Calculated properties

Task: estimate the r²SCAN+rVV10 result for a free-standing (111) slab of polar orthorhombic (Pca21) HfO2 with 5 cation layers (polarization along c, per 45 Å² cell: 1 H2O on each side, 1 H⁺ removed from the positive side and added to the negative side) (remark: not checked against measurements; sensitive to the arrangement of H; the k-mesh can miss a band edge).
Answer: ionization energy at the positive polar face 6.52 eV, E_vac − E_VBM at the negative polar surface 5.88 eV, depth of the conduction band minimum below the vacuum level of the positive polar face 2.08 eV, electron affinity E_vac − E_C on the side with negative bound polarization charge 1.44 eV and calculated electronic band gap (counting any surface states) 4.44 eV

Task: estimate the r²SCAN+rVV10 result for a free-standing (001) film of 6 cation layers cut from polar orthorhombic (Pca21) ZrO2 (polar axis c, with 1 × (F⁻ added on the positive face and H⁺ added on the negative face) per 27 Å² cell) (remark: the same calculation in HSE06 missed its lab check; sensitive to the arrangement of H; the k-mesh can miss a band edge).
Answer: ionisation potential from the bulk valence band maximum at the positively polarised face 6.59 eV and ionisation energy I from bulk E_v at the surface with negative bound charge 6.82 eV

Task: estimate the one-shot HSE06 on r²SCAN+rVV10 orbitals and geometries result for a free-standing (010) slab of polar orthorhombic (Pca21) Hf0.5Zr0.5O2 with 6 cation layers (P ∥ c, alternating Hf/Zr planes, 1 NH3(ads)/27 Å² on each face) (remark: not checked against measurements; sensitive to the arrangement of H; the k-mesh can miss a band edge).
Answer: mean ionization potential (IP) of the top and bottom surfaces 6.22 eV, mean of the top- and bottom-surface EAs 0.66 eV and calculated electronic band gap (counting any surface states) 5.56 eV

Q: What does r²SCAN+rVV10 give for a free-standing (001) film of 6 cation layers cut from anatase (I41/amd) TiO2 (2×2 cell, with 3 HF taken up on each face per 57 Å² cell) (remark: the same calculation in HSE06 missed its lab check; sensitive to the arrangement of H; the k-mesh can miss a band edge)?
A: The average bulk-referenced IP of the two surfaces is 7.80 eV.